First-principles data

PBEsol run on In₂TaTi₃ (P4/mmm), substitutional niobium impurity at the tantalum site, 1/4 substitution finished: DOS near E_F (about ±0.4 eV) = 0.886 states/eV per atom
PBEsol run on Sn₂Ni₉Sb (I4/mmm), neutral tin vacancy, supercell size: 48 atoms finished: DOS near E_F (about ±0.4 eV) = 1.035 states/eV per atom
r2SCAN run on GaNi₈Y₃ (Cm) finished: DOS near E_F (about ±0.4 eV) = 0.742 states/eV per atom
r2SCAN run on AlZn₂Ag₉ (P4/mmm), neutral zinc-on-silver antisite (site 2 of 4), supercell size: 24 atoms finished: DOS near E_F (about ±0.4 eV) = 0.298 states/eV per atom
HISS run on PdMn₃Nb₂ (P6₃/mmc), substitutional silver impurity at the palladium site, 1/6 substitution (remark: doubtful: the average over energy may be far from the value at the Fermi level itself, and can even change the other way) finished: DOS near E_F (about ±0.4 eV) = 0.682 states/eV per atom
r2SCAN run on NbHfN₂ (P-6m2), neutral nitrogen vacancy (next to 3 Hf and 3 Nb), supercell size: 48 atoms finished: DOS near E_F (about ±0.4 eV) = 0.300 states/eV per atom
r2SCAN run on Ni₆PdV (P4/mmm), neutral palladium vacancy, supercell size: 32 atoms (remark: doubtful) finished: DOS near E_F (about ±0.4 eV) = 0.960 states/eV per atom, spin polarization near the Fermi level = -49.68 %, net spin magnetic moment per cell = 6.137 Bohr magnetons, largest local spin magnetic moment μ_spin = 0.721 Bohr magnetons
optPBE-vdW run on MoVAs₄ (Cm), substitutional phosphorus impurity at the arsenic site (next to 3 As, 2 Mo and 1 V), 1/24 substitution finished: DOS near E_F (about ±0.4 eV) = 0.481 states/eV per atom
r2SCAN run on Fe₂EuSi₂ (I4/mmm) (remark: doubtful: it relaxed to a cell whose proportions differ from the given one's by over 8%) finished: DOS near E_F (about ±0.4 eV) = 1.534 states/eV per atom, spin polarization near the Fermi level = 61.38 %, largest local spin magnetic moment μ_spin = 6.644 Bohr magnetons
r2SCAN run on indium monoselenide (InSe) (Pmmn), substitutional cadmium impurity at the indium site (6-fold site), 1/12 substitution finished: DOS near E_F (about ±0.4 eV) = 0.120 states/eV per atom
HSE06 run on W₂Ta₅Ti₅ (C2/m), substitutional niobium impurity at the tantalum site (site 1 of 3), 1/15 substitution finished: DOS near E_F (about ±0.4 eV) = 0.919 states/eV per atom
PBEsol+U run on SrPuO4 (R-3m) (remark: doubtful) finished: DOS near E_F (about ±0.4 eV) = 0.249 states/eV per atom, spin polarization near the Fermi level = 94.09 %
LAK run on InCu₄Au (F-43m), neutral copper vacancy, supercell size: 24 atoms finished: DOS near E_F (about ±0.4 eV) = 0.319 states/eV per atom
r2SCAN run on Pt5Pd2Zn (C2/m), neutral Pd vacancy, 32-atom cell finished: DOS near E_F (about ±0.4 eV) = 0.933 states/eV per atom
r2SCAN run on Ga₃AgSr₂Ge₄ (P-4m2), neutral gallium vacancy (5-fold site), supercell size: 30 atoms finished: DOS near E_F (about ±0.4 eV) = 0.331 states/eV per atom
HSE06 run on ZrNi2Si2 (I4/mmm), Re substituting for Ni, 1 in 10 finished: DOS near E_F (about ±0.4 eV) = 0.368 states/eV per atom
PBEsol run on ZrRh5P (P4/mmm) finished: DOS near E_F (about ±0.4 eV) = 0.721 states/eV per atom
HSE06 run on AlB2-type scandium diboride finished: DOS near E_F (about ±0.4 eV) = 0.224 states/eV per atom
r2SCAN+SOC run on ordered Sc₃.₅Ga₁.₅N (Cmmm) finished: DOS near E_F (about ±0.4 eV) = 0.438 states/eV per atom
HISS run on CoPdO₂ delafossite, substitutional beryllium impurity at the cobalt site, 1/7 substitution finished: DOS near E_F (about ±0.4 eV) = 0.063 states/eV per atom
rev-vdW-DF2 run on NiAu3As8 (R-3), neutral As vacancy (next to 1 As, 2 Au and 1 Ni), 24-atom cell finished: DOS near E_F (about ±0.4 eV) = 0.434 states/eV per atom
LDA run on CaNi4Al8 (C2/m) finished: DOS near E_F (about ±0.4 eV) = 0.346 states/eV per atom
PBEsol run on SnAl₃Pt₄Y₂ (C222) finished: DOS near E_F (about ±0.4 eV) = 0.488 states/eV per atom
PBEsol run on Y₄CNSe₂ (P2/m), neutral native yttrium interstitial, supercell size: 32 atoms finished: DOS near E_F (about ±0.4 eV) = 0.303 states/eV per atom
LDA run on Sc₃Si₅ (P31m), neutral native silicon interstitial, supercell size: 24 atoms (remark: doubtful: the average over energy may be far from the value at the Fermi level itself, and can even change the other way) finished: DOS near E_F (about ±0.4 eV) = 0.415 states/eV per atom
optPBE-vdW run on Cd₂Ta₈C₄AsP (Imm2) finished: DOS near E_F (about ±0.4 eV) = 0.324 states/eV per atom
PBEsol run on Co₃Fe₄ (I4/mmm), neutral iron vacancy (next to 4 Co and 4 Fe), supercell size: 35 atoms finished: DOS near E_F (about ±0.4 eV) = 0.742 states/eV per atom, spin polarization near the Fermi level = -48.78 %, net spin magnetic moment per cell = 76.1 Bohr magnetons, largest local spin magnetic moment μ_spin = 2.776 Bohr magnetons
r2SCAN run on FeRuCaP₂ (I-4m2), substitutional arsenic impurity at the phosphorus site, 1/10 substitution finished: DOS near E_F (about ±0.4 eV) = 0.392 states/eV per atom
LDA run on Sc6ZrS8 (Fm-3m), neutral Zr-on-S antisite (5-fold site), 30-atom cell finished: DOS near E_F (about ±0.4 eV) = 0.522 states/eV per atom
r2SCAN+SOC run on Cu9Zn2Ge (P4/mmm), neutral Ge vacancy, 48-atom cell finished: DOS near E_F (about ±0.4 eV) = 0.288 states/eV per atom
r2SCAN run on Hf3Zr2TiN6 (P-3m1), P substituting for N (site 3 of 3), 1 in 24 finished: DOS near E_F (about ±0.4 eV) = 0.318 states/eV per atom
PBEsol run on Hf₅ScN₆ (C2/m) finished: DOS near E_F (about ±0.4 eV) = 0.292 states/eV per atom